Simulation summary

Compound & Space group & Case & Theory & Remark & Result \\
\hline
tetragonal Ir$_2$MoTa & I$\bar{4}$m2, tetragonal & - & HSE12s & - & lowest optical-branch frequency at the BZ center (negative for an imaginary mode) 107.6 cm-1 \\
LiVO3 & Cm & - & DFT (r2SCAN) & - & CBM effective mass 1.97 mₑ \\
LaAuCdSb2 & P3m1 & - & PET-MAD-S 1.6 (machine-learned potential) & - & mean atomic volume 29.8 Å^3/atom \\
Hg2Te2Se3S & Cm & -1.5% biaxial strain in the (001) plane & rVV10 & without LO-TO splitting & highest optical phonon frequency at Γ 270 cm-1 \\
orthorhombic Pt$_2$CdZnMg$_2$O$_8$ & Imm2, orthorhombic & -1% [010] uniaxial strain & MACE-MPA-0+D3(BJ) (machine-learned potential) & - & strain energy per atom 0.634 meV/atom; σ$_{uniaxial}$ (tensile > 0) -1.704 GPa \\
rhombohedral PtO$_2$ & R$\bar{3}$m, rhombohedral & - & rVV10 & - & lowest optical-branch frequency at the BZ center (negative for an imaginary mode) 483.5 cm-1 \\
TiNiAgAl & F-43m & at 8 GPa & DFT (r2SCAN) & without LO-TO splitting & highest optical phonon frequency at Γ 304 cm-1 \\
quaternary Heusler MnCoNiSn & F-43m & +0.5% biaxial strain in the (001) plane & PBEsol+DMFT & - & max. long-lived d moment (PM state) 3.618 μ_B; largest equal-time local magnetic moment of any d shell 3.753 μ_B \\